{"formula": "BeZn3Te4", "sg": "P-43m", "xc": "HSE06", "calculated band gap E_g [eV]": 2.71}
{"formula": "LiTl4F5", "sg": "I4/m", "xc": "GGA-PBEsol", "calculated band gap E_g [eV]": 2.25}
{"formula": "LaCu2AsP", "sg": "I4mm", "case": "at the lattice parameters of LaRu2AsP", "xc": "WC", "calculated band gap E_g [eV]": 0.00}
{"formula": "Hf3ZrPd2", "sg": "P4mm", "xc": "mBEEF", "calculated band gap E_g [eV]": 0.00}
{"formula": "Zn3CdS2Se2", "sg": "Cm", "xc": "M06-SX", "calculated band gap E_g [eV]": 2.53}
{"formula": "In2AlP2As", "sg": "Cm", "xc": "HSE06", "calculated band gap E_g [eV]": 1.63}
{"formula": "MgCN2", "sg": "R-3m", "case": "under uniaxial strain of -1% in the [11-20] direction", "xc": "HSE06", "calculated band gap E_g [eV]": 4.98}
{"formula": "Al3NPAs", "sg": "P3m1", "xc": "LDA", "calculated band gap E_g [eV]": 0.00}